{"compound": "hexagonal BaO", "space_group": "P63/m, No. 176", "method": "r2SCAN+rVV10", "volume [Å³ per atom]": 31.5}
{"compound": "monoclinic Rb2Sn2NH3", "space_group": "P21/c, No. 14", "method": "r2SCAN with spin–orbit coupling", "valence spin splitting [meV]": 0.00, "valence spin splitting coefficient α [eV Å]": 0.00, "conduction spin splitting [meV]": 0.00, "conduction spin splitting coefficient α [eV Å]": 0.00}
{"compound": "ScNi2Zn4", "space_group": "I4/mmm", "method": "r2SCAN meta-GGA", "remark": "metallic, and in good metals electrons carry most of the heat", "bulk over shear modulus": 2.33, "longitudinal sound speed [km/s]": 5.24, "transverse sound speed [km/s]": 2.74, "mean sound speed [km/s]": 3.06, "Debye temperature [K]": 382, "minimum lattice thermal conductivity [W/(m K)]": 1.0}
{"compound": "monoclinic ClO2RhF5", "space_group": "P21/c, No. 14", "method": "r2SCAN+rVV10", "energy above hull [meV/atom]": 0.0, "cohesive energy [eV/atom]": 3.01, "density [g/cm³]": 3.78}
{"compound": "rhombohedral Zn8RhY3", "space_group": "R3m, No. 160", "method": "r2SCAN meta-GGA", "width of hyperbolic range [eV]": 0.00, "mean interband ε2 from 800 to 2500 nm": 44}
{"compound": "tetragonal AlNiPt2", "space_group": "I4/mmm, No. 139", "method": "r2SCAN meta-GGA", "elastic constant (C11) [GPa]": 316, "elastic constant (C12) [GPa]": 173, "elastic constant (C13) [GPa]": 183, "elastic constant (C33) [GPa]": 280, "elastic constant (C44) [GPa]": 109, "elastic constant (C66) [GPa]": 116}
{"compound": "Hf2CuAu", "space_group": "P4mm", "method": "r2SCAN meta-GGA", "field gradient Vzz (Cu) [×10²¹ V/m²]": -2.00, "field gradient's asymmetry (Cu)": 0.00, "quadrupole coupling size (Cu) [MHz]": 10.6, "highest NQR line (Cu) [MHz]": 5.31}
{"compound": "triclinic C15H19NO2S", "space_group": "P-1, No. 2", "method": "HSE06 hybrid DFT", "computed least direct gap [eV]": 2.60, "computed band gap with spin-orbit coupling [eV]": 2.54}
{"compound": "cubic Rh3EuB", "space_group": "Pm-3m, No. 221", "method": "r2SCAN+U", "mean spins with what they induce (Eu) [μB]": 5.97}
{"compound": "orthorhombic Al4AgPdSr2", "space_group": "Amm2, No. 38", "method": "r2SCAN meta-GGA", "resistivity times mean free path along worst axis [×10⁻¹⁶ Ω m²]": 20.4}
{"compound": "monoclinic HfY2CaAs4", "space_group": "P2/m, No. 10", "method": "r2SCAN meta-GGA", "states at the Fermi level per eV per atom of its element (Ca 3d)": 0.047, "states at the Fermi level per eV per atom of its element (Y 4d)": 0.12, "states at the Fermi level per eV per atom of its element (Hf 5d)": 0.20, "states at the Fermi level per eV per atom of its element (As 4s)": 0.001, "states at the Fermi level per eV per atom of its element (As 4p)": 0.10}
{"compound": "SrZnHf2N4", "space_group": "Cmcm", "method": "HSE06 hybrid DFT", "computed least direct gap [eV]": 1.81, "computed band gap with spin-orbit coupling [eV]": 1.57, "computed least direct gap with spin-orbit coupling [eV]": 1.82}
{"compound": "tetragonal UK2CsF8", "space_group": "I4/mmm, No. 139", "method": "r2SCAN+U", "energy of formation [eV per atom]": -3.47}
{"compound": "SrFe2IrO6(O2)", "space_group": "P-1", "method": "r2SCAN+U", "volume [Å³ per atom]": 12.3}
{"compound": "monoclinic Pm2LaRb3O6", "space_group": "C2/m, No. 12", "method": "r2SCAN meta-GGA", "distance to the next valence band [eV]": 0.01}
{"compound": "famatinite Cu3SbS4", "method": "r2SCAN meta-GGA", "bulk over shear modulus": 2.55, "longitudinal sound speed [km/s]": 4.98, "transverse sound speed [km/s]": 2.53, "mean sound speed [km/s]": 2.83, "Debye temperature [K]": 314, "minimum lattice thermal conductivity [W/(m K)]": 0.77}
{"compound": "monoclinic CuAg2SrF6", "space_group": "P21/c, No. 14", "method": "r2SCAN meta-GGA", "mean electron mass [electron masses]": 13.00}
{"compound": "C16H13BrN4O4S", "space_group": "P-1", "method": "r2SCAN+rVV10", "nearest neighbours (C–H) [Å]": 1.08, "nearest neighbours (O–N) [Å]": 1.23, "nearest neighbours (C–N) [Å]": 1.29, "nearest neighbours (C–C) [Å]": 1.38, "nearest neighbours (O–S) [Å]": 1.44, "nearest neighbours (C–Br) [Å]": 1.90}
{"compound": "trigonal Pd2RbSe3", "space_group": "P-3m1, No. 164", "method": "r2SCAN+rVV10", "energy of formation [eV per atom]": -0.68}
{"compound": "tetragonal RbCmS4", "space_group": "P4/nbm, No. 125", "method": "r2SCAN+rVV10", "mean Bader basin volume (Rb) [Å³]": 27.8, "mean Bader basin volume (Cm) [Å³]": 18.7, "mean Bader basin volume (S) [Å³]": 25.3}
{"compound": "tetragonal Sn4IrLi", "space_group": "I4/mcm, No. 140", "method": "r2SCAN meta-GGA", "states at the Fermi level [per eV per atom]": 0.20}
{"compound": "cubic RhNiScY", "space_group": "F-43m, No. 216", "method": "r2SCAN meta-GGA", "interband ε2 (0.5 eV)": 49, "interband ε2 (0.75 eV)": 33, "interband ε2 (1 eV)": 19, "interband ε2 (1.25 eV)": 13, "interband ε2 (1.5 eV)": 9.8, "interband ε2 (2 eV)": 9.3}
{"compound": "tetragonal TlLi2Br3", "space_group": "P-4m2, No. 115", "method": "r2SCAN with spin–orbit coupling", "valence spin splitting [meV]": 64, "conduction spin splitting [meV]": 7, "conduction spin splitting coefficient α [eV Å]": 0.16}
{"compound": "Ca3SnSi2O9", "space_group": "P21/c", "method": "r2SCAN meta-GGA", "gap slope with pressure [meV/GPa]": 59.6, "computed gap slope with log volume [eV]": -7.06, "computed least direct gap slope with log volume [eV]": -7.25, "hydrostatic bulk modulus [GPa]": 119}